Calculated properties

We ran r2SCAN meta-GGA on CsSc$_4$Zr$_8$N$_{15}$ (space group C2/m, no. 12) and found that its K$_0$ is 88 GPa. We ran r2SCAN+rVV10 on Rh(001) on MoN(0001) (δ-MoN structure) and found that its interface separation energy is 3.94 J/m², its min(W$_{sep}$, 2γ_metal) is 3.94 J/m², its contact angle is 73.8 deg and its interface spacing is 1.30 Å. We ran r2SCAN+rVV10 with HSE06 band edges on the tetragonal Ag$_2$BaGeS$_4$(100)/trigonal La$_2$O$_2$S(0001) heterojunction and found that its VBO (Ag$_2$BaGeS$_4$ − La$_2$O$_2$S) is 1.28 eV and its CBO (Ag$_2$BaGeS$_4$ − La$_2$O$_2$S) is -1.17 eV. When paratellurite-type TeO$_2$(101) covered by Cu(111) is calculated with r2SCAN+rVV10 with HSE06 band edges, the barrier height Φ$_{Bn}$ is 1.52 eV.